First-principles data

Q: What does DFT (PBEsol) give for aluminum-site iron in zinc-blende AlN (sublattice concentration 1/27)?
A: The calculated widest gap near the Fermi level is 1.087 eV and the calculated gap between filled and empty levels is 1.087 eV.
Experimentally, undoped AlN (zincblende, F-43m) has a band gap of 5.4 eV (298 K).